DFT results

At the PET-OMAD-S (machine-learned potential) level, a two-dimensional crystal of SnGeSe₃ (P2₁/c) (1L nanosheet) (remark: doubtful: it includes the strain energy of another functional's geometry) shows a formation energy of -0.28 eV atom⁻¹. According to DFT (LDA), TaTi₂Sn₂Se₁₀ (C2/m) (remark: doubtful: it includes the strain energy of another functional's geometry) has a formation energy of -0.74 eV atom⁻¹. According to DFT (r2SCAN), Au5Ag2 (C2/c) has a formation energy of -0.05 eV atom⁻¹. According to DFT (LDA), Ca3Ag2Zn (Cmmm) (remark: doubtful: it includes the strain energy of another functional's geometry) has a formation energy of -0.28 eV atom⁻¹. At the DFT (LDA) level, InSbTe₃ (P2/m) (remark: doubtful: it includes the strain energy of another functional's geometry) shows a formation energy of -0.16 eV atom⁻¹. According to SevenNet-l3i5 (machine-learned potential), MgRu₂Al₃ (P4/mmm) has a formation energy of -0.58 eV atom⁻¹. According to DFT (r2SCAN), a two-dimensional crystal of TiSn₃S₈ (P2/m) (1L nanosheet) (remark: doubtful: it includes the strain energy of another functional's geometry) has a formation energy of -0.71 eV atom⁻¹. According to DFT (PBEsol), ordered In₀.₈Al₀.₂As₀.₁P₀.₁Sb₀.₈ (C222) has a formation energy of -0.08 eV atom⁻¹.